{"compound": "Pt5Ni2", "space_group": "I4/mmm", "system": "ε_[110] = +1.5%, uniaxial", "method": "DFT-HSE06", "remark": "doubtful: the cells may be in different spin or electronic states, so their differences needn't come from the stated change", "volume [Å³/atom]": 14.2}
{"compound": "hexagonal ZnTiO3", "system": "uniaxially strained by +1% along [0001], zero transverse strain", "method": "HSE06+BSE", "binding energy of the lowest direct exciton [eV]": 0.414, "energy of the lowest bright exciton [eV]": 4.447, "refractive index at 589 nm with excitons": 2.393}